Simulation summary

Task: estimate the rMS-RPBEl result for the (001) surface plane of monoclinic PtCu3Zn (C2/m, monoclinic) (16.5 Å film).
Answer: density of states within about 0.2 eV of the Fermi energy 0.352 states/eV per atom

Q: What does DFT (PBEsol) give for the (010) surface of MgCoGa2 (P21/c) (7.1 Å film) (remark: doubtful: the average over energy may be far from the value at the Fermi level itself, and can even change the other way)?
A: The density of states within about 0.2 eV of the Fermi energy is 0.649 states/eV per atom.

Q: What does hybrid DFT (HSE06) give for the (11-20) surface plane of rhombohedral BaLaTe2 (R-3m, rhombohedral) (7.0 Å film)?
A: The density of states within about 0.2 eV of the Fermi energy is 0.358 states/eV per atom.

Q: What does DFT (r2SCAN) give for a (10-10) film of Y3PSe2 (about 14 Å thick ({211} on the underlying cubic axes), with Sc for the outermost Y)?
A: The density of states within about 0.2 eV of the Fermi energy is 0.428 states/eV per atom.

Q: What does DFT-LDA give for rhombohedral Ag2Cu5 (R-3m, rhombohedral)?
A: The density of states within about 0.2 eV of the Fermi energy is 0.285 states/eV per atom.

Task: estimate the HSE03+SOC result for the (110) surface of WMoAl2 (P4mm) (4.6 Å film).
Answer: density of states within about 0.2 eV of the Fermi energy 0.291 states/eV per atom

Q: What does DFT (r2SCAN) give for monoclinic La2Fe2Al2C (C2/m, monoclinic)?
A: The density of states within about 0.2 eV of the Fermi energy is 0.611 states/eV per atom.

Task: estimate the DFT (r2SCAN) result for Ta2MnRu (P4/mmm).
Answer: density of states within about 0.2 eV of the Fermi energy 0.578 states/eV per atom, Fermi velocity averaged over the Fermi surface 3.623 10⁵ m/s and maximum site-projected spin moment 0.000 Bohr magnetons

Q: What does DFT (r2SCAN) give for the (0001) surface plane of rhombohedral Nb2Co3Zn2 (R-3m, rhombohedral) (12.6 Å film)?
A: The density of states within about 0.2 eV of the Fermi energy is 0.510 states/eV per atom, the spin polarisation of the electronic states near the Fermi level is -4.19 % and the maximum site-projected spin moment is 1.450 Bohr magnetons.

Task: estimate the DFT (PBEsol) result for the (110) surface plane of tetragonal Ta4Mn (I4/m, tetragonal) (5.1 Å film).
Answer: density of states within about 0.2 eV of the Fermi energy 1.166 states/eV per atom

Q: What does DFT-LDA give for the (110) surface plane of half-Heusler CaAuBi (9.7 Å film)?
A: The density of states within about 0.2 eV of the Fermi energy is 0.104 states/eV per atom.

Task: estimate the r2SCAN+D3(BJ)-ATM result for the (110) surface plane of tetragonal MgLa2Al (P4/mmm, tetragonal) (10.7 Å film) (remark: doubtful: the cells may differ in a second way, such as a distortion that only some of them made, so their differences needn't come from the stated change).
Answer: density of states within about 0.2 eV of the Fermi energy 1.044 states/eV per atom

Q: What does DFT (r2SCAN) give for the (100) surface plane of tetragonal La2YNi2B2N3 (I4/mmm, tetragonal) (7.3 Å film)?
A: The density of states within about 0.2 eV of the Fermi energy is 0.452 states/eV per atom.

Q: What does HISS give for a (001)-oriented slab of Pd3AuSn (about 9 Å thick (on the ordered crystal's own axes), with Ag for the outermost Sn)?
A: The density of states within about 0.2 eV of the Fermi energy is 0.276 states/eV per atom.

Q: What does DFT (r2SCAN) give for the (010) surface plane of monoclinic Ca3Ni2Ga3 (C2/m, monoclinic) (4.1 Å film) (remark: doubtful)?
A: The density of states within about 0.2 eV of the Fermi energy is 0.680 states/eV per atom.

Task: estimate the DFT (PBEsol) result for the (110) surface plane of tetragonal TaCu2Al (P4mm, tetragonal) (4.0 Å film).
Answer: density of states within about 0.2 eV of the Fermi energy 0.738 states/eV per atom

Q: What does r2SCAN+SOC give for the (10-10) surface plane of trigonal Fe2CoNi3 (P-3m1, trigonal) (4.3 Å film)?
A: The density of states within about 0.2 eV of the Fermi energy is 1.056 states/eV per atom, the maximum site-projected spin moment is 3.059 Bohr magnetons and the highest atom-resolved orbital moment m_L in absolute value is 0.083 Bohr magnetons.

Task: estimate the hybrid DFT (HSE06) result for the (10-10) surface plane of hexagonal Bi (elemental bismuth) (P6_3/mmc, hexagonal) (9.3 Å film) (remark: doubtful).
Answer: density of states within about 0.2 eV of the Fermi energy 0.194 states/eV per atom

Task: estimate the r2SCAN+rVV10 result for MgSc3Ni2 (P4/mmm).
Answer: density of states within about 0.2 eV of the Fermi energy 0.669 states/eV per atom

Q: What does HSE12s give for the (10-11) surface plane of rhombohedral V2Pd2C (R-3m, rhombohedral) (9.8 Å film)?
A: The density of states within about 0.2 eV of the Fermi energy is 0.579 states/eV per atom.

Q: What does hybrid DFT (HSE06) give for the (10-10) surface plane of rhombohedral Y3Se2 (R-3c, rhombohedral) (7.9 Å film)?
A: The density of states within about 0.2 eV of the Fermi energy is 0.533 states/eV per atom.

Q: What does r2SCAN+rVV10+SOC give for the (010) surface plane of orthorhombic Ti3Ru (Cmcm, orthorhombic) (8.8 Å film)?
A: The density of states within about 0.2 eV of the Fermi energy is 0.966 states/eV per atom.

Task: estimate the DFT (PBEsol) result for the (010) surface of Al2VO5 (Cmcm) (9.3 Å film).
Answer: density of states within about 0.2 eV of the Fermi energy 0.416 states/eV per atom, spin polarisation of the electronic states near the Fermi level 99.01 % and maximum site-projected spin moment 1.161 Bohr magnetons

Q: What does rev-vdW-DF2 give for the (101) surface plane of tetragonal ZrW4Mo5 (P4/mmm, tetragonal) (6.2 Å film) (remark: doubtful)?
A: The density of states within about 0.2 eV of the Fermi energy is 0.905 states/eV per atom.

Task: estimate the r2SCAN+D3(BJ)-ATM+SOC result for the (010) surface plane of orthorhombic Y6In5Ga (Cmmm, orthorhombic) (15.6 Å film).
Answer: density of states within about 0.2 eV of the Fermi energy 0.635 states/eV per atom

Task: estimate the hybrid DFT (HSE06) result for the (110) surface plane of tetragonal ordered Fe2Ga0.5Al2.5 (P4/mmm, tetragonal) (4.1 Å film).
Answer: density of states within about 0.2 eV of the Fermi energy 0.286 states/eV per atom, spin polarisation of the electronic states near the Fermi level 4.83 % and maximum site-projected spin moment 2.959 Bohr magnetons

Task: estimate the hybrid DFT (HSE06) result for the (111) surface plane of cubic Mg6Bi2N (Fm-3m, cubic) (20.8 Å film).
Answer: density of states within about 0.2 eV of the Fermi energy 0.155 states/eV per atom

Task: estimate the DFT (PBEsol) result for tetragonal FeCo8 (I4/mmm, tetragonal).
Answer: density of states within about 0.2 eV of the Fermi energy 1.038 states/eV per atom, spin polarisation of the electronic states near the Fermi level -69.72 %, Hill shear modulus 109.2 GPa, Hill Young's modulus E_H 284.3 GPa, c11 411.8 GPa and c12 107.4 GPa

Q: What does MS1 give for monoclinic ScAu5 (C2/m, monoclinic)?
A: The density of states within about 0.2 eV of the Fermi energy is 0.363 states/eV per atom.

Task: estimate the HISS result for rhombohedral Ir2Cu3 (R-3m, rhombohedral).
Answer: density of states within about 0.2 eV of the Fermi energy 0.384 states/eV per atom

Task: estimate the DFT (r2SCAN) result for the (11-20) surface plane of trigonal Mg2B (P-3m1, trigonal) (6.3 Å film).
Answer: density of states within about 0.2 eV of the Fermi energy 0.356 states/eV per atom

Q: What does DFT (r2SCAN) give for the (101) surface of Ti4CuBi2 (I4/mcm) (8.7 Å film)?
A: The density of states within about 0.2 eV of the Fermi energy is 1.186 states/eV per atom.